Calculations on one HF molecule in amorphous As2Se3 (at one cell's bottleneck, centred 2.06 Å from the nearest atom of the undisturbed glass, closest contact H to Se 2.03 Å) with rev-vdW-DF2 on r2SCAN+rVV10 geometries (remark: not checked against measurements; a learned potential made the glass; a lower path may be missing) yield an E_a for permeation (highest transition state on the easiest route through the glass vs. the free gas) of 0.22 eV and an overall diffusion barrier along the optimal minimum-energy path (MEP) through the glass, referenced to the lowest-energy site of 0.66 eV. With r2SCAN+rVV10, we obtain for one Ne atom in GeSe2 in the amorphous state (at one cell's bottleneck, in a ring of 11 Ge and 11 Se atoms, centred 2.49 Å from the nearest atom of the undisturbed glass, closest contact Ne to Se 2.75 Å) (remark: not checked against measurements; a learned potential made the glass; the top is approximate, as no saddle converged) an E_a for permeation (highest transition state on the easiest route through the glass vs. the free gas) of 0.26 eV, an overall diffusion barrier along the optimal minimum-energy path (MEP) through the glass, referenced to the lowest-energy site of 0.38 eV and a ZPE correction to the activation energy of permeation of 0.02 eV. With r2SCAN on r2SCAN+rVV10 geometries, we obtain for one Kr atom in Zr2Al2O7 in the amorphous state (in the limiting constriction of one cell, whose centre lies 0.89 Å from the nearest atom of the undistorted network, shortest contact 2.59 Å for Kr···O) (remark: not checked against measurements; a learned potential made the glass; bonds of the glass change; the gas only turns or shifts at the saddle; a lower path may be missing) an E_a for permeation (highest transition state on the easiest route through the glass vs. the free gas) of 6.66 eV and an overall diffusion barrier along the optimal minimum-energy path (MEP) through the glass, referenced to the lowest-energy site of 2.46 eV. With r2SCAN+rVV10, we obtain for one CH4 molecule in TiSi2O6 in the amorphous state (at one cell's bottleneck, in a ring of 3 Ti, 4 Si and 7 O atoms, centred 2.17 Å from the nearest atom of the undisturbed glass, closest contact H to O 2.09 Å) (remark: not checked against measurements; a learned potential made the glass) an E_a for permeation (highest transition state on the easiest route through the glass vs. the free gas) of 1.86 eV and a ZPE correction to the activation energy of permeation of 0.16 eV.